Simulation summary

When an intermediate of the gas-phase reaction Ru(cyclo[CHCHCHCHN])(EtCp) + Si(NH2)4 → Ru(EtCp)(NH2) + Si(NH2)3(cyclo[NCHCHCHCH]) (singlet, whose only reacting bonds are the old Si-N and the new Ru-N; second reactant: a molecular model of an amino group; surface modeled: silicon nitride) is calculated with ωB97X-D3(BJ), the r_Si–N (bond formed during the reaction) is 3.42 Å and the Mayer bond index of the Si-N bond that the reaction creates is 0.00.
When the gas-phase reaction MoOF4 + cyclo[NHSiH2NHSiH2] → MoO(NHSiH2NHSiH2F)F3 (second reactant: a molecular model of a silazane ring of two Si; surface modeled: silicon nitride) is calculated with ωB97X-D3(BJ) (remark: a structure keeps a stray imaginary mode), the r(Si-N) for the reacting bond of reactant 2 is 1.73 Å, the BO_Mayer(Si–N) of the reacting bond in reactant 2 is 1.05 and the Hirshfeld stockholder charge on the Si atom where the second reactant reacts is 0.42 e.